formula & space group & system & functional & remark & work function [eV] & experiment \\
\hline
hexagonal ditungsten trinitride & - & isolated sheet, number of layers: 2 & vdW-DF3-opt2 & - & 7.24 & - \\
Bi$_2$AsTe(10$\bar{1}$0) slab & R$\bar{3}$m & t$_{film}$ = 5.2 Å & DFT-PBEsol & - & 3.93 & - \\
V$_8$Au(110) slab & I4/mmm & t$_{film}$ = 12.5 Å & r²SCAN+SOC & - & 4.66 & - \\
V$_8$Ru(110) slab & I4/mmm & t$_{film}$ = 6.3 Å & DFT-r2SCAN & - & 4.89 & - \\
La$_2$PtGa(010) slab & P2$_1$/m & t$_{film}$ = 13.0 Å & DFT (LDA) & - & 3.34 & - \\
ScZrIn & - & thin film exposing the (100) face, ~8 Å thick, outermost In replaced by Pb & DFT-HSE06 & - & 3.18 & - \\
rutile molybdenum(IV) oxide(110) slab & P4$_2$/mnm & t$_{film}$ = 6.9 Å & DFT-PBEsol & - & 5.70 & MoO2 (P21/c): work function = 5.9 eV (photoemission spectroscopy) \\
TaNb$_3$C$_2$N$_2$(11$\bar{2}$0) slab & P$\bar{6}$m2 & t$_{film}$ = 7.5 Å & optB88-vdW & - & 4.26 & - \\
RhCu$_4$Zn$_5$(101) slab & P4/mmm & t$_{film}$ = 8.7 Å & HSEsol & - & 4.32 & - \\
Mg$_5$Hf$_3$(110) slab & P4/mmm & t$_{film}$ = 8.8 Å & DFT-HSE06 & - & 3.68 & - \\
TaNbMoP3 & Cm & (010) surface, 4.9 Å film & DFT-PBEsol & - & 4.39 & - \\
Sr$_2$PdIn$_2$(001) slab & C2/m & t$_{film}$ = 11.0 Å & HSEsol & - & 3.13 & - \\
Sc$_5$NiAg$_4$ & - & thin film exposing the (110) face, thickness: approx. 9 Å, indexing: ordered cell & rev-vdW-DF2 & - & 3.67 & - \\
YIr$_2$GaSi(100) slab & P4/nmm & t$_{film}$ = 6.1 Å & DFT-PBEsol & - & 4.37 & - \\
FeGa$_2$Al$_6$(10$\bar{1}$0) slab & P$\bar{6}$2m & t$_{film}$ = 12.1 Å & DFT-r2SCAN & - & 4.24 & - \\
Mo$_2$Ni(101) slab & I4/mcm & t$_{film}$ = 7.4 Å & DFT-PBEsol & - & 4.68 & - \\
TaNiB(001) slab & Cmcm & t$_{film}$ = 6.1 Å & DFT-r2SCAN & - & 4.39 & - \\
Hf$_4$CN(110) slab & I4$_1$md & t$_{film}$ = 10.7 Å & DFT-PBEsol & - & 3.37 & - \\
Gd$_2$AgZn(110) slab & P4/mmm & t$_{film}$ = 5.1 Å & r²SCAN+SOC & - & 3.33 & - \\
MgZr4Cu & P4/mmm & (110) surface, 8.8 Å film & r²SCAN+D3(BJ)+SOC & - & 3.56 & - \\
Ta$_3$Ru$_4$Al(110) slab & P4/mmm & t$_{film}$ = 8.6 Å & DFT-HSE06 & - & 4.72 & - \\
germanium monoselenide & - & point defect Al$_{\mathrm{Ge}}$ in a sheet, dopant: Al, 11.1% & DFT (LDA) & doubtful & 3.80 & - \\
DyAsO4 & I41/amd & (110) surface, 5.0 Å film & DFT-PBEsol & - & 6.02 & - \\
MgPt2Zn2Ga2 & R-3m & (11-20) surface, 4.3 Å film & BEEF-vdW & - & 4.24 & - \\